{"compound": "tetragonal Hf2Co2Au", "space_group": "P4/mbm", "method": "PET-OMat-S (machine-learned potential)", "Hill shear modulus [GPa]": 52.03, "Hill-averaged Young's modulus [GPa]": 140.7, "elastic modulus C11 [GPa]": 219.3, "elastic modulus C12 [GPa]": 124.1, "elastic modulus C13 [GPa]": 137.6, "elastic modulus C33 [GPa]": 192.7}
{"compound": "tetragonal Ba2Au5SbAs2", "space_group": "P-4m2", "method": "PET-OMat-S (machine-learned potential)", "Hill shear modulus [GPa]": 11.14, "Hill-averaged Young's modulus [GPa]": 31.43, "elastic modulus C11 [GPa]": 86.67, "elastic modulus C12 [GPa]": 40.43, "elastic modulus C13 [GPa]": 49.28, "elastic modulus C33 [GPa]": 75.20}